[DFT-r2SCAN] Sc2TeSe (space group R3m), (02-21) surface: surface energy per unit area = 0.79 J m⁻²
[DFT-r2SCAN] Ba(SCN)2 (space group C2/c), (11-1) surface: surface energy per unit area = 0.19 J m⁻²
[DFT-r2SCAN] BaCaPb (space group Pnma), (101) face: surface energy per unit area = 0.55 J m⁻²
[DFT-r2SCAN] GaPSe2S2 (space group P222), (013) face (remark: may be polar): surface energy per unit area = 0.23 J m⁻²